## Al5P2As2Bi (R3m), -1.5% biaxial strain in the (0001) plane, other dimensions held
MS0 results
D(E) averaged from about 0.2 eV below to about 0.2 eV above EF: 0.060 states/eV per atom

## BaPdGe3 (I4mm), -1% uniaxial strain along [110]
PBEsol results
D(E) averaged from about 0.2 eV below to about 0.2 eV above EF: 0.377 states/eV per atom
E_strained − E_unstrained: 0.660 meV/atom
stress along the uniaxial loading direction (positive for tension): -0.960 GPa

## V4Ta (R-3m)
vdW-DF-cx results
D(E) averaged from about 0.2 eV below to about 0.2 eV above EF: 1.654 states/eV per atom

## ZrHfS3Te (P3m1), +1% biaxial strain in the (0001) plane, other dimensions held
r2SCAN+rVV10 results
D(E) averaged from about 0.2 eV below to about 0.2 eV above EF: 0.200 states/eV per atom
E_strained − E_unstrained: 2.190 meV/atom
average of the two in-plane principal stresses (tension taken as positive): 1.434 GPa

## BaZnSi (P6_3/mmc)
r2SCAN results
D(E) averaged from about 0.2 eV below to about 0.2 eV above EF: 0.226 states/eV per atom

## SnGe3C2 (P3m1), at 5 GPa
PBEsol results
D(E) averaged from about 0.2 eV below to about 0.2 eV above EF: 0.182 states/eV per atom

## CaZnPN (P4/nmm), on the lattice of CaNiPN
revTPSS results
D(E) averaged from about 0.2 eV below to about 0.2 eV above EF: 0.188 states/eV per atom

## LaYRu2Si2 (P4mm)
r2SCAN+SOC results
D(E) averaged from about 0.2 eV below to about 0.2 eV above EF: 0.672 states/eV per atom

## Si2CGe (P6_3mc), -0.75% biaxial strain in the (0001) plane
GFN1-xTB (tight binding) results
D(E) averaged from about 0.2 eV below to about 0.2 eV above EF: 0.066 states/eV per atom
E_strained − E_unstrained: 1.399 meV/atom
average of the two in-plane principal stresses (tension taken as positive): -1.702 GPa

## Fe5Sn (P-3m1)
MS2 results
D(E) averaged from about 0.2 eV below to about 0.2 eV above EF: 0.646 states/eV per atom
spin polarization around the Fermi energy: -35.29 %
largest local magnetic moment (spin contribution): 2.631 Bohr magnetons

## HfNb2Mn3 (P4/mmm)
LDA results
D(E) averaged from about 0.2 eV below to about 0.2 eV above EF: 0.751 states/eV per atom
largest local magnetic moment (spin contribution): 0.000 Bohr magnetons
spin polarization around the Fermi energy: -11.19 %

## Pt5SnP (P4/mmm)
LDA results
D(E) averaged from about 0.2 eV below to about 0.2 eV above EF: 0.354 states/eV per atom